a-Al2O3 with OH coverage of 7.2 nm⁻², F atom (in F5Mo; bonded to Mo; one of 4 alike) of reacted MoF6 (split into F5MoO (with O from the slab, with no bond to the surface) and F (on Al)), surface coverage 0.90 nm⁻²
functional: r²SCAN on r²SCAN+rVV10 geometries
remark: one small patch, and a learned potential made the glass; the surface is metastable, as it has a lower form; includes a rearrangement of the slab; other products may be lower
F Bader charge (ground state): -0.62 e
Bader charge on core-ionised F, counting the hole's positive charge: 0.03 e
increase in the adsorbate's Bader electron population with the core hole (an overestimate of the charge transfer): 0.18
initial-state ΔBE(F 1s) range across like atoms (max − min): 0.32 eV

Ru(0001) (clean surface), F atom (in F5Mo; bonded to Mo, and to Ru of the surface; F-Mo 2.11 Å, F-surface Ru 2.16 Å; one of 2 alike) of the adsorbed product of the step MoF6 → MoF5* + F*, surface coverage 0.99 nm⁻²
functional: r²SCAN on r²SCAN+rVV10 geometries
remark: the product may have lower forms
F Bader charge (ground state): -0.67 e
Bader charge on core-ionised F, counting the hole's positive charge: -0.03 e
increase in the adsorbate's Bader electron population with the core hole (an overestimate of the charge transfer): 0.58

β-Si3N4(0001) with 6.0 NH2 and 6.0 NH per nm², F atom (in F4H3MoN2; bonded to Mo; accepting 2 H bonds from N; one of 3 alike) of the adsorbed product of the step N-MoF5* + N2H4 → N-MoF4(NHNH2)* + HF (earlier: MoF6 binds at N-H and loses F as HF), coverage 0.67 per nm²
functional: r²SCAN on r²SCAN+rVV10 geometries
remark: the product may have lower forms
F Bader charge (ground state): -0.72 e
Bader charge on core-ionised F, counting the hole's positive charge: -0.01 e
increase in the adsorbate's Bader electron population with the core hole (an overestimate of the charge transfer): 0.19
initial-state ΔBE(F 1s) range across like atoms (max − min): 0.30 eV

monoclinic HfO2(-111) hydroxylated to 2.3 bridged and 2.3 terminal OH groups/nm², F atom (in C5HF6O2; bonded to C; one of 6 alike) of reacted hexafluoroacetylacetone (enol) (split into C5HF6O2 (on Hf) and H (on O)), surface coverage 0.76 nm⁻²
functional: r²SCAN on r²SCAN+rVV10 geometries
remark: other products may be lower
F Bader charge (ground state): -0.67 e
Bader charge on core-ionised F, counting the hole's positive charge: 0.07 e
increase in the adsorbate's Bader electron population with the core hole (an overestimate of the charge transfer): 0.10
initial-state ΔBE(F 1s) range across like atoms (max − min): 0.34 eV

dried amorphous SiO2 substrate with exposed, strained silicon sites and 1.4 × 10¹⁴ free OH groups per cm², F atom (in FN; bonded to N; accepting an H bond from O) of reacted NF3 (split into FNO (with O from the slab, with no bond to the surface) and 2 × F (on Si)), surface coverage 0.69 nm⁻²
functional: r²SCAN on r²SCAN+rVV10 geometries
remark: one small patch, and a learned potential made the glass; the surface is metastable, as it has a lower form; other products may be lower; less sure, as electrons probably drifted into a level that the hole pulls down
Bader charge on core-ionised F, counting the hole's positive charge: 0.07 e
increase in the adsorbate's Bader electron population with the core hole (an overestimate of the charge transfer): 0.39

Si(100)-(2×1), with one Cl on each dimer atom, F atom (bonded to Si of the surface; one of 3 alike) of reacted ClF3 (split into Cl (on Si) and 3 × F (on Si)), coverage 0.85 per nm²
functional: r²SCAN on r²SCAN+rVV10 geometries
remark: other products may be lower
F Bader charge (ground state): -0.85 e
Bader charge on core-ionised F, counting the hole's positive charge: -0.04 e
increase in the adsorbate's Bader electron population with the core hole (an overestimate of the charge transfer): 0.21
initial-state ΔBE(F 1s) range across like atoms (max − min): 0.11 eV

TiN (space group Fm-3m), substitutional F on the N site at the maximum of the generalized stacking fault energy (GSFE) curve for 1/2[1-10] slip on the (110) plane
functional: r²SCAN
Bader charge of F at the site nearest the fault plane: -0.88 e
dNN(F), site closest to fault plane: 2.145 Å
Bader charge on F in the bulk-like region far from the fault: -0.90 e
shortest interatomic distance to F at a site far from the fault: 2.304 Å
V_rel (far from the fault): 4.3 Å3